DFT results

## amorphous SiO2 surface bearing 4.1 OH groups per nm², bis(ethylcyclopentadienyl)ruthenium adsorbed on a full inhibitor layer of benzotriazole (bound by benzotriazole + OH* → C6H4N3* + H2O; 2.1 per nm²), less one molecule per cell,, 1.45 nm² cell, gas at 10 Pa
transition-state theory on rev-vdW-DF2//r²SCAN+rVV10 results
remark: not checked against measurements; a better pose may have been missed; one patch of a glass that a learned potential made; the reference layer relaxed to a lower form; the slab has a lower form; with estimated vibrations
log10 of the equilibrium fractional coverage by the intact molecule, ignoring reactions (250 °C): -7.5